4H-silicon carbide, P-Ga pair (PSi–GaSi), 4H polytype, charge 0, Cs symmetry, atom: the defect's P, with 4 C as neighbours by HSE06 at r²SCAN's lattice -> Einstein frequency along the stiffest axis (all other atoms fixed) 544 cm-1
SiH2I2* → SiHI2* + H* over Ni-terminated δ-Ni2Si(100) (axes b < a < c) in the presence of 5.7 I per nm², periodic surface cell of 1.05 square nanometres by harmonic transition-state theory on RPBE//rev-vdW-DF2 (remark: an adsorbed state may be short-lived; the reactant is unbound in this method, so this means little) -> log10 k_fwd (s⁻¹) at 200 °C 10.7, log10 k_fwd (s⁻¹) at 300 °C 11.1, log10 k_fwd (s⁻¹) at 400 °C 11.4
α-cristobalite SiO2(101) with 4.9 single silanols per nm², B atom (in BBr2; bonded to 2 Br, and to O of the surface) of the adsorbed product of the step O-H* + BBr3 → O-BBr2* + HBr, coverage 0.61 per nm² by r²SCAN ΔSCF on r²SCAN+rVV10 geometries (remark: its lab check passed, but had no case like this; the product may have lower forms) -> BE(B 1s) relative to E_vac of the surface prior to adsorption (single-line experimental calibration) 198.84 eV
outward hopping of N atoms at the NiAl(110) surface with Al/Ni termination, 5.7 N/nm² adlayer (4/cell), weakest-bound atom, 2.15–4.3 Å deep → subsurface ≤ 2.15 Å deep, most stable site of each range, rest on the surface by r²SCAN+rVV10 on rescaled rev-vdW-DF2 geometries (remark: not checked against measurements) -> overall energy barrier without zero-point correction 0.07 eV
cubic copper (Fm-3m), random substitution of copper by titanium, concentration of 12.0 per 100 host sites by r²SCAN on PBEsol geometries -> estimated relative weight of Cu states in the Fermi-level PDOS 57 %, estimated relative weight of Ti states in the Fermi-level PDOS 43 %
H2O oxidative addition at Ir(Me-amd)(CO)2 forming IrH(Me-amd)(OH)(CO)2 in the gas phase, Me-amd: N,N'-dimethylacetamidinate by transition-state theory with Eckart tunneling on PW6B95-D3(BJ)//ωB97X-D3(BJ) (remark: the same calculation in ωB97M-V missed its lab check on rates; may be far slower at low pressure) -> log₁₀ of the rate coefficient in cm³ molecule⁻¹ s⁻¹ at 100 °C in the high-pressure limit -36.1, log₁₀ of the rate coefficient in cm³ molecule⁻¹ s⁻¹ at 200 °C in the high-pressure limit -31.5, log₁₀ of the rate coefficient in cm³ molecule⁻¹ s⁻¹ at 300 °C in the high-pressure limit -28.3, log₁₀ of the rate coefficient in cm³ molecule⁻¹ s⁻¹ at 400 °C in the high-pressure limit -26.1
the reaction Ru(tmm)(CO)3* → Ru(CO)3* + tmm* on Ru(10-15) precovered with 2.4 tmm per nm², 1.69 nm² cell, tmm: trimethylenemethane by harmonic transition-state theory on r²SCAN+rVV10//rev-vdW-DF2 (remark: the same calculation in rev-vdW-DF2 missed its lab check on clean surfaces' barriers; the barrier may be far too high, as the path may not begin at the reactant's lowest pose; may be too fast, as any rise to the separated fragments isn't counted) -> log10 γ (reaction probability per gas-phase collision with the surface, no blocking by the layer, 300 °C) 0.0
fluorinated (-111) facet of m-HfO2 (θ_F = 18.3 nm⁻²), N atom (bonded to 2 C and Sn, and to Hf of the surface; one of 2 alike) of intact adsorbed Sn(NMe2)4, surface concentration Γ = 0.76 nm⁻² by r²SCAN ΔSCF on r²SCAN+rVV10 geometries (remark: not checked against measurements; the surface is metastable, as it has a lower form; a bond of the surface opens) -> XPS chemical shift of N 1s relative to nitrogen bonded to 2 C and Sn in gaseous tetrakis(dimethylamino)tin 2.66 eV, N 1s XPS binding energy shift due to initial-state effects, relative to N attached to 2 C and Sn in tetrakis(dimethylamino)tin (TDMASn) vapor 3.86 eV, screening contribution to the N 1s binding-energy shift relative to N bonded to 2 C and Sn in tetrakis(dimethylamido)tin vapour -1.20 eV
a single Nb adatom on W(100) by r²SCAN+rVV10 (remark: the slab's magnetism may be an artefact) -> energy change when the adatom swaps with a surface atom 0.093 eV
the reaction H2* + Cl* → HCl* + H* on Si-terminated Mo3Si(110) precovered with 8.9 Cl per nm², 1.35 nm² cell by r²SCAN+rVV10//rev-vdW-DF2 (remark: not checked against measurements; the layer rearranges into a higher form than its reference, and a lower one may exist) -> reaction energy for separately adsorbed reactants and products -0.74 eV
amorphous In-Ga-Zn oxide (In:Ga:Zn = 4:1:1), Zn atom (bonded to 3 O; to 4 O without the defect; 2.52 Å from the defect) at an O vacancy holding one H (charge +1; as H on metal; the missing O was bonded to 3 In and 1 Zn; nearest metals In at 2.2 Å, In at 2.3 Å, Zn at 2.5 Å, In at 2.6 Å and Ga at 3.3 Å) by HSE06 on r²SCAN geometries (remark: such values missed their lab check; a learned potential made the glass) -> ⁶⁷Zn NQCC (C_Q) 55.0 MHz
wurtzite GaN (P63mc), Pt on Ga's site, charge -1, spin 1, about C3v symmetry, nucleus: N with 3 Ga at 1.90 to 1.91 Å and 1 Pt at 2.18 Å, 2.18 Å from the atom with the most spin, mean of 3 alike by DD-PBE0 on HSE06 geometries -> ¹⁴N isotropic hyperfine coupling constant 15.5 MHz, axial part b of the ¹⁴N hyperfine interaction (A∥ = a_iso + 2b) 4.23 MHz, ¹⁴N quadrupole coupling constant e²qQ/h 0.61 MHz, integrated spin magnetization in the atom's Voronoi volume 0.188 electrons